{"compound": "RbYOSe", "space_group": "Pmm2, orthorhombic", "system": "in the RbYOS lattice", "method": "DFT (LDA)", "calculated band gap [eV]": 0.56}